First-principles data

With BLYP, we obtain for neutral antisite Cs on the K sublattice in rhombohedral Cs2K2HgAs2 (cesium potassium mercury arsenide) [#166] (28-atom cell, from the pure elements) (remark: doubtful: it includes the strain energy of another functional's geometry) a defect formation energy of 0.06 eV. With DFT (r2SCAN), we obtain for the (11-20) surface of trigonal ZrTiAs2 (zirconium titanium arsenide) [#164] (5.5 Å film) a surface energy of 1.49 J/m². Calculations on a Sb-on-Te substitution (site 1 of 2) in triclinic Ge6S3SeTe2 [#1] (1 in 4) with SevenNet-0 (machine-learned potential) (remark: doubtful: it relaxed to a cell whose proportions differ from the given one's by over 8%) yield a substitution energy of 0.47 eV. With HSE03, we obtain for the (111) surface of cubic Cs2ThI6 (cesium thorium iodide) [#225] (6.9 Å film) an electron affinity of 2.46 eV. Calculations on rhombohedral Zr3O2 (zirconium oxide) [#167] with SevenNet-l3i5 (machine-learned potential) yield a lowest optical phonon at the zone centre (negative if imaginary) of 104.7 cm⁻¹. Calculations on a Hg-on-Zn substitution in cubic ZnSn2 intermetallic [#225] (1 in 8) with BEEF-vdW yield a substitution energy of 0.48 eV. With DSH, we obtain for Si2S3 [R-3] a computed band gap of 1.17 eV. Calculations on tetragonal LiCuAl2Se4 (lithium copper aluminum selenide) [#121] with RS-DDH yield a computed widest gap near the Fermi level of 2.658 eV and a computed gap between filled and empty levels of 2.658 eV. Calculations on tetragonal AuAlSe2 (gold aluminum selenide) [#122] with DFT (r2SCAN) yield a mean electron mass of 0.09 electron masses. Calculations on S substituting for Br in KSrBrI2 [Cmcm] (16.7% S) with HISS yield a computed gap between filled and empty levels of 2.473 eV, a net spin moment of the cell of 1 μB and a largest spin moment on one atom of 0.811 μB. With WC, we obtain for a neutral Rb vacancy (11-fold site) in Rb4CuSi2O7 [P-1] (28-atom cell, from the pure elements) (remark: doubtful: it includes the strain energy of another functional's geometry) a defect formation energy of 3.47 eV. Calculations on a neutral O vacancy (site 4 of 4) in MgCrP2O7 [C2] (33-atom cell) with DFT (PBEsol) yield a net spin moment of the cell of 12 μB and a largest spin moment on one atom of 3.271 μB.